DFT results

At the r2SCAN+D3(BJ) level, ordered HfTaTe$_{0.5}$Se$_{0.5}$ (space group Imma, no. 74) shows a mean distance from Te to its 5 nearest neighbours of 2.934 Å.